With hybrid DFT (HSE06), we obtain for triclinic PtSi3P2 (space group P1) a calculated smallest direct band-gap energy Eg,dir of 1.70 eV. Calculations on Mn3Al5 (space group I4/mmm) with DFT (r2SCAN) yield a mass density of 4.42 g/cm3, a decomposition energy (negative if stable) of -10 meV atom⁻¹, a cohesive energy Ec of 3.74 eV per atom and a total DOS at the Fermi energy of 0.29 per eV per atom. With DFT (r2SCAN), we obtain for the rhombohedral LaMg2Ni9 (11-20) surface (space group R-3m) an E_vac − EF of 3.76 eV. With DFT (r2SCAN), we obtain for Nb2Se2S (space group P21/m) a heat of formation of -1.05 eV per atom. Calculations on the tetragonal TiHg (110) surface (space group P4/mmm) with DFT (r2SCAN) yield an E_vac − EF of 4.06 eV. Calculations on Sr2GeO4 (space group P-3m1) with DFT (r2SCAN) yield a compression modulus of 72 GPa. With DFT (r2SCAN), we obtain for the tetragonal MgPt2Si2 (101) surface (space group P4/nmm) a surface formation energy of 0.97 J m-2. With DFT (r2SCAN), we obtain for monoclinic Ca5Si2N6 (space group C2/c) a compression modulus of 105 GPa. Calculations on Rb6Au2Se (space group Immm) with hybrid DFT (HSE06) yield a calculated bandgap energy of 0.00 eV. Calculations on AgZn2GaSe4 (space group I-42m) with r2SCAN+rVV10 yield a compression modulus of 65 GPa. Calculations on rhombohedral MnSnF6 (space group R-3) (double counting: following, bands: r2scan, kelvin: 1200) with r2SCAN+DMFT at 1200 K with no U on the anions, paramagnetic yield an energy gap from paramagnetic DMFT of 2.41 eV, a largest persistent on-site moment along one axis in the paramagnetic DMFT solution of 4.85 μ_B and a maximum instantaneous local moment along a single axis (DMFT) of 4.86 μ_B. Calculations on monoclinic CaFe3Si4O12 (space group C2) with r2SCAN+U yield a volume per atom of 11.2 A^3/atom. Calculations on tetragonal Mn2Ga3 (space group I4/mmm) (double counting: fixed, bands: pbesol, kelvin: 600) with PBEsol+DMFT at 600 K with a fixed double counting, paramagnetic yield an energy gap from paramagnetic DMFT of 0.0 eV, a largest persistent on-site moment along one axis in the paramagnetic DMFT solution of 2.90 μ_B and a maximum instantaneous local moment along a single axis (DMFT) of 3.22 μ_B. Calculations on Hf2ZrB6 (space group P6/mmm) with DFT (r2SCAN) yield a magnetic moment per atom of 0.00 μ_B/atom. When K2S (Fm-3m) is measured, the cohesive energy is 2.89 eV per atom (experimental atomization energy per formula unit). Calculations on antifluorite K2S with diffusion Monte Carlo on cohesion (with LDA's fixed nodes) yield a DMC atomization energy per atom of 2.83 eV per atom. With r2SCAN+DMFT at 600 K with a fixed double counting, we obtain for orthorhombic MnFe5Co6 (space group Immm) a DMFT magnetic-ion character of the band-edge states (lesser of the two edge values, 0 if there is no gap or a broad band defines it) of 0.00 %. With DFT (r2SCAN), we obtain for the orthorhombic Ba3Al2P4 (101) surface (space group Pnma) a surface formation energy of 0.56 J m-2. With DFT (r2SCAN), we obtain for GeSi7 (space group P1) a volume per atom of 20.4 A^3/atom. With AFQMC on cohesion (with the RPA's size correction), we obtain for beta-NaFeO2-type MgSiN2 an atomisation energy per atom calculated with AFQMC of 5.39 eV per atom and a correlation share of E_coh of 36.6 %. With DFT (r2SCAN), we obtain for orthorhombic LaPdSn2 (space group Cmcm) a volume per atom of 25.4 A^3/atom. Calculations on the tetragonal Ti7Ni3 (110) surface (space group P4/mmm) (treated as non-magnetic) with DFT (r2SCAN) yield a surface formation energy of 2.03 J m-2. Calculations on orthorhombic Rb3AuSn4 (space group Pmmn) with HSEsol yield a heat of formation of -0.33 eV per atom. With PBEsol+DMFT at 600 K with a fixed double counting, we obtain for MgNi6As4 (space group P-6m2) a DMFT magnetic-ion character of the band-edge states (lesser of the two edge values, 0 if there is no gap or a broad band defines it) of 0.00 %. Calculations on Zr4MoC4 (space group I4/m) with DFT (r2SCAN) yield a magnetic moment per atom of 0.00 μ_B/atom.